| Compound | Symmetry | Method | Formation energy from the elements [eV atom⁻¹] |
|---|---|---|---|
| Sc6WO12 | R-3 | r²SCAN | -3.2 |
| Al5Si3 | Imma, orthorhombic | r²SCAN | 0.1 |
| AgCuZnSiTe4 | Pc, monoclinic | r²SCAN | -0.2 |
| ScHf2IrPt2SnBiSb | Imm2 | r²SCAN | -1.0 |
| MnCu3 | P63/mmc, hexagonal | r²SCAN | 0.0 |
| Mg8CuAg2In3 | P4/mmm, tetragonal | r²SCAN | -0.1 |
| NaInSb2 | P21, monoclinic | r²SCAN+rVV10 | -0.3 |
| Bi2GaAsTe6 | P3m1 | r²SCAN+rVV10 | -0.2 |